First-principles data

Q: What does PBEsol ΔSCF on HSE06 geometries give for an O atom (bonded to 3 La at 2.26 to 2.56 Å; 2.4 Å from the defect's centre; 5.3 Å into the amorphous La2O3 from the interface) at an O vacancy (charge +1; spin moment 1 μB; 3.5 Å into the amorphous La2O3 from the interface) in a stack of amorphous La2O3 on amorphous HfO2 (remark: atoms' shifts narrowly missed their lab check; one small model of the interface)?
A: The O 1s chemical shift due to initial-state effects, relative to the same atom in the defect-free system is 0.18 eV and the final-state component of the O 1s CLS vs. the same atom in the defect-free cell is -0.12 eV.

Task: estimate the r2SCAN ΔSCF on r2SCAN+rVV10 geometries result for an O atom (in C9H17N2O3Zr; bonded to C and O; accepting an H bond from O; one of 2 alike) of the adsorbed product of the step O-Zr(C5H5)(NMe2)2* + O3 → O-Zr(NMe2)2(C5H5O3)* (earlier: ZrCp(NMe2)3 binds at O-H and loses NMe2 as HNMe2) on (101)-oriented α-cristobalite SiO<sub>2</sub> with a single-silanol surface concentration of 4.9 × 10¹⁴ cm⁻² (surface coverage 0.61 nm⁻²) (remark: its lab check passed, but had no case like this; the product may have lower forms).
Answer: initial-state part of BE(O 1s) − BE(substrate O 1s) 2.34 eV

Task: estimate the PBEsol ΔSCF on HSE06 geometries result for an O atom (bonded to 2 Si at 1.60 to 1.61 Å with an angle of 155°; 5.3 Å from the defect's centre; 6.1 Å into the amorphous SiO2 from the other interface) at an O vacancy (charge +1; spin moment 1 μB; 4.6 Å into the amorphous SiO2 from the interface) in a stack of heterostructure of SiO<sub>2</sub> on 4H-SiC with (1-100) substrate orientation (remark: atoms' shifts narrowly missed their lab check; one small model of the interface; atoms move off their sites).
Answer: initial-state (IS) core-level shift ΔE<sub>IS</sub> of O 1s, with the mean binding energy inside the defect-free amorphous SiO<sub>2</sub> taken as zero 0.07 eV and screening contribution to the O 1s binding-energy shift with respect to the average inside the a-SiO<sub>2</sub> without the defect 0.09 eV

Q: What does PBEsol ΔSCF on HSE06 geometries give for an O atom (bonded to 1 H at 0.97 Å, 1 Zn at 2.02 Å, 1 In at 2.18 Å and 1 Hf at 2.30 Å; bonded to the added H; 0.1 Å into the amorphous InGa3Zn2O8 from the interface) at a Ga vacancy with added H (charge +1; spin moment 1 μB; 1.4 Å into the amorphous InGa3Zn2O8 from the interface) in a stack of amorphous HfO<sub>2</sub>/amorphous InGa<sub>3</sub>Zn<sub>2</sub>O<sub>8</sub> heterostructure (remark: atoms' shifts narrowly missed their lab check; one small model of the interface; includes a wider rearrangement of the stack; atoms move off their sites; the passivant doesn't stay bonded at the defect)?
A: The O 1s chemical shift due to initial-state effects, relative to the same atom in the defect-free system is 1.37 eV and the final-state component of the O 1s CLS vs. the same atom in the defect-free cell is 0.69 eV.

Task: estimate the r2SCAN ΔSCF on r2SCAN+rVV10 geometries result for an O atom (in CHO2; bonded to C, and to La of the surface; accepting an H bond from O) of the adsorbed product of the step OH* + HCOOH → O2CH* + H2O on hydroxylated hexagonal La<sub>2</sub>O<sub>3</sub>(0001) surface at a coverage of 10.0 OH nm⁻² (surface coverage 0.83 nm⁻²) (remark: not checked against measurements; one of several forms of this termination; the surface is metastable, as it has a lower form; the product may have lower forms).
Answer: initial-state contribution to the O 1s core-level shift relative to O bonded to C in gas-phase HCOOH -1.00 eV

Task: estimate the PBEsol ΔSCF on HSE06 geometries result for an O atom (bonded to 3 Al at 1.78 to 1.80 Å; 2.3 Å from the defect's centre; 2.8 Å into the amorphous Al2O3 from the interface) at an O vacancy (charge +1; spin moment 1 μB; 2.6 Å into the amorphous Al2O3 from the interface) in a stack of amorphous Al<sub>2</sub>O<sub>3</sub>/amorphous SiO<sub>2</sub> heterostructure (remark: atoms' shifts narrowly missed their lab check; one small model of the interface; not converged with the cell's size).
Answer: initial-state (IS) core-level shift ΔE<sub>IS</sub> of O 1s, with the mean binding energy inside the defect-free amorphous Al<sub>2</sub>O<sub>3</sub> taken as zero 1.37 eV

Task: estimate the PBEsol ΔSCF on HSE06 geometries result for an O atom (bonded to 2 Si at 1.62 to 1.66 Å with an angle of 136°; 3.6 Å from the defect's centre; 0.5 Å into the amorphous SiO2 from the interface) at a Si dangling bond (backed by three Si, a centre of the Pb family) (charge 0; spin moment 1 μB; 1.1 Å into the Si from the interface) in a stack of SiO<sub>2</sub> layer on the (111) surface of silicon (remark: atoms' shifts narrowly missed their lab check; one small model of the interface).
Answer: initial-state (IS) core-level shift ΔE<sub>IS</sub> of O 1s, with the mean binding energy inside the defect-free amorphous SiO<sub>2</sub> taken as zero 0.08 eV and screening contribution to the O 1s binding-energy shift with respect to the average inside the a-SiO<sub>2</sub> without the defect -1.19 eV

Task: estimate the r2SCAN ΔSCF on r2SCAN+rVV10 geometries result for an O atom (in O2; bonded to O, and to Ge of the surface; one of 2 alike) of reacted O2 (inserted into a surface Ge-Ge bond) on Ge(100)-(2×1), with one OH and one H on each dimer, and every OH on the same side of the row (coverage 0.78 per nm²) (remark: not checked against measurements; other products may be lower).
Answer: initial-state O 1s chemical shift referenced to O bonded to 2 H atoms in the free H<sub>2</sub>O molecule 1.18 eV

Q: What does r2SCAN ΔSCF on r2SCAN+rVV10 geometries give for an O atom (bonded to O, and to N of the surface) of intact adsorbed O3 on aminated monoclinic HfO2(001), with 3.8 bridging NH2 and 3.8 bridging OH per nm² (coverage 0.95 per nm²) (remark: its lab check passed, but had no case like this; the surface is metastable, as it has a lower form; at best metastable, as a reacted form is lower; a bond of the surface opens)?
A: The initial-state part of BE(O 1s) − BE(substrate O 1s) is 3.09 eV.